Computed values

formula, space group, system, functional, remark, result
rhombohedral Mg₂Hg₅S₇, "R3m, No. 160", -, HSE, -, calculated band gap 1.00 eV
tetragonal Ba₂MgAu, "P4/mmm, No. 123", -, PET-MAD-S 1.6 (machine-learned potential), -, shear modulus (Hill average) 11.76 GPa; Young's modulus (Hill average) 30.26 GPa; elastic constant C11 39.55 GPa; elastic constant C12 13.80 GPa; elastic constant C13 19.21 GPa; elastic constant C33 29.88 GPa
tetragonal ZnLaPt, "P4/nmm, No. 129", -, r²SCAN, -, volume 21.9 Å³ per atom
hexagonal CaPdGe, "P6₃/mmc, No. 194", -, HISS+SOC, -, calculated band gap 0.00 eV
cubic Pb₂AlTaO₆, "Fm3̄m, No. 225", at a pressure of 6 GPa, SevenNet-0 (machine-learned potential), without LO-TO splitting, top optical phonon 855 cm⁻¹
tetragonal Ir₂CuNi, "I4̄m2, No. 119", -, r²SCAN, -, calculated band gap 0.00 eV
orthorhombic NbZr₃C₄, "Pmmm, No. 47", -, HISS, -, density of states within about 0.2 eV of the Fermi level 0.163 states/eV per atom
tetragonal Cs₂K₂OI₂, "I4/mmm, No. 139", -, MACE-MPA-0 (machine-learned potential), -, shear modulus (Hill average) 5.29 GPa; Young's modulus (Hill average) 13.67 GPa; elastic constant C11 22.75 GPa; elastic constant C12 9.78 GPa; elastic constant C13 4.12 GPa; elastic constant C33 19.21 GPa
tetragonal Mg₃ZrPd₄, "P4/mmm, No. 123", -, mBEEF, -, calculated band gap 0.00 eV
Mo₂AlC MAX phase, -, -, r²SCAN, -, resistivity at 300 K 16.0 μΩ cm
trigonal GaGeIO₆, "P312, No. 149", -, SevenNet-l3i5 (machine-learned potential), -, lowest optical phonon at the zone centre (negative if imaginary) -91.54 cm⁻¹
monoclinic Sc₆InGa₂S₃, "C2/m, No. 12", -, LDA, -, density of states within about 0.4 eV of the Fermi level 0.471 states/eV per atom
Ge6SSeTe4, P3m1, -1% biaxial strain in the (0001) plane, r2SCAN+rVV10, -, strain normal to the (0001) plane 1.257 %
chalcopyrite LiInTe2, I-42d, -, r²SCAN, without LO-TO splitting, top optical phonon 316 cm⁻¹
Nb3W, Pm-3n, -, GGA-PBEsol, -, density of states within about 0.4 eV of the Fermi level 1.189 states/eV per atom
Ag2HgGeSe4, I-42m, -, BLYP+D3(BJ), -, calculated band gap 0.00 eV